compound & case & functional & min. Mn-Cl Wiberg bond order (WBO) & WBI_max(Mn–Cl) & WBI for the Mn–O$_{water}$ bond \\
\hline
[MnCl$_{2}$(H$_{2}$O)$_{4}$] in water & total spin 5/2 in an octahedral environment & ωB97M-V/SMD//B3LYP-D4 with no outer waters & 0.26 & 0.27 & 0.13 \\